We ran r2SCAN+rVV10 on the reaction N-H* + Ru(EtCp)2 → N-Ru(EtCp)* + EtCpH (Ru(EtCp)2 = bis(ethylcyclopentadienyl)ruthenium) at a full inhibitor layer of (dimethylamino)trimethylsilane (bound by SiMe3(NMe2) + H* → SiC3H9* + C2H7N; 2.5 per nm²), less one molecule per cell, on a-Si$_2$N$_2$O with mixed termination (1.7 NH$_2$ + 3.4 OH + 3.4 NH per nm²) (1.18 nm² periodic slab model) (remark: one patch of a glass that a learned potential made; the slab has a lower form) and found that its Bader partial charge on the reacting N atom in the transition-state structure is -1.57 e, its Bader partial charge on the reacting H atom in the transition-state structure is 0.29 e, its Bader partial charge on the reacting Ru atom in the transition-state structure is 0.80 e and its Bader partial charge on the reacting C atom in the transition-state structure is -0.17 e.

When the reaction N-H* + Ru(tmm)(CO)3 → N-Ru(CO)3(tmm·H)* (Ru(tmm)(CO)3 = tricarbonyl(trimethylenemethane)ruthenium) at a full inhibitor layer of pinacolborane (bound by HBpin + H* → BC6H12O2* + H2; 1.7 per nm²) on amorphous Si$_3$N$_4$ surface with 4.3 NH$_2$ nm⁻² and 4.3 NH nm⁻² (1.16 nm² periodic slab model) is calculated with r2SCAN+rVV10 (remark: one patch of a glass that a learned potential made; the slab has a lower form), the Bader partial charge on the reacting N atom in the transition-state structure is -1.56 e, the Bader partial charge on the reacting H atom in the transition-state structure is 0.41 e, the Bader partial charge on the reacting Ru atom in the transition-state structure is 0.93 e and the Bader partial charge on the reacting C atom in the transition-state structure is -0.10 e.

When the reaction [C6H5N]H* + MoO2Cl2 → [C6H5N]MoOCl2(OH)* at a full inhibitor layer of aniline (bound by aniline → C6H6N* + H*; 3.6 per nm²) on clean CoSi$_2$(111) terminated by a Si-Co-Si trilayer (1.10 nm² periodic slab model) is calculated with r2SCAN+rVV10 (remark: an unconfirmed saddle), the Bader partial charge on the reacting N atom in the transition-state structure is -1.60 e, the Bader partial charge on the reacting H atom in the transition-state structure is 0.53 e, the Bader partial charge on the reacting Mo atom in the transition-state structure is 1.96 e and the Bader partial charge on the reacting O atom in the transition-state structure is -1.43 e.

We ran r2SCAN+rVV10 on the reaction [C3H3N2]* + Ru(tmm)(CO)3 → [C3H3N2]Ru(tmm)(CO)2* + CO (Ru(tmm)(CO)3 = tricarbonyl(trimethylenemethane)ruthenium) at a full inhibitor layer of imidazole (bound by imidazole → C3H3N2* + ½ H2; 6.1 per nm²), less one molecule per cell, on Cu (111), bare (1.48 nm² periodic slab model) (remark: a spectator ligand has slipped on or left its metal; an unconfirmed saddle) and found that its Bader partial charge on the reacting N atom in the transition-state structure is -1.28 e, its Bader partial charge on the reacting Ru atom in the transition-state structure is 0.90 e and its Bader partial charge on the reacting C atom in the transition-state structure is 0.88 e.

We ran r2SCAN+rVV10 on the reaction Mo(CO)6 → Mo(CO)5* + CO on θ-TaN(0001), with a full layer of NH in the places of the next N (0.89 nm² cell) (remark: a structure isn't fully relaxed) and found that its Bader partial charge on the reacting N atom in the transition-state structure is -1.43 e, its Bader partial charge on the reacting H atom in the transition-state structure is 0.35 e, its Bader partial charge on the reacting Mo atom in the transition-state structure is 1.36 e and its Bader partial charge on the reacting C atom in the transition-state structure is 1.15 e.

When the reaction [C4H12NSi]* + Ru(tmm)(CO)3 → [C4H12NSi]Ru(tmm)(CO)2* + CO (Ru(tmm)(CO)3 = tricarbonyl(trimethylenemethane)ruthenium) at a full inhibitor layer of bis(dimethylamino)dimethylsilane (bound by SiMe2(NMe2)2 + H* → SiC4H12N* + C2H7N; 2.0 per nm²) on amorphous MoO$_3$ surface bearing 4.1 OH groups per square nanometer, a model of the native oxide on Mo metal (1.46 nm² periodic slab model) is calculated with r2SCAN+rVV10 (remark: an unconfirmed saddle; one patch of a glass that a learned potential made), the Bader partial charge on the reacting N atom in the transition-state structure is -1.48 e, the Bader partial charge on the reacting Ru atom in the transition-state structure is 0.87 e and the Bader partial charge on the reacting C atom in the transition-state structure is 1.11 e.

We ran r2SCAN+rVV10 on the reaction [C6H7N]* + HfCl4 → [C6H7N]·HfCl4* at a full inhibitor layer of aniline (bound by aniline → C6H6N* + H*; 1.7 per nm²) on bare amorphous HfO2 (1.19 nm² cell) (remark: an unconfirmed saddle; one patch of a glass that a learned potential made) and found that its Bader partial charge on the reacting N atom in the transition-state structure is -1.20 e.

We ran r2SCAN+rVV10 on the reaction [C6H5N]H* + Ru(EtCp)2 → [C6H5N]Ru(EtCp)* + EtCpH (Ru(EtCp)2 = bis(ethylcyclopentadienyl)ruthenium) at a full inhibitor layer of aniline (bound by aniline → C6H6N* + ½ H2; 3.3 per nm²) on Ru (10-10), bare (0.92 nm² periodic slab model) (remark: a spectator ligand has slipped on or left its metal; an unconfirmed saddle; r2SCAN+rVV10's magnetism here may be an artefact) and found that its Bader partial charge on the reacting N atom in the transition-state structure is -1.10 e, its Bader partial charge on the reacting H atom in the transition-state structure is 0.07 e, its Bader partial charge on the reacting Ru atom in the transition-state structure is 0.78 e and its Bader partial charge on the reacting C atom in the transition-state structure is -0.09 e.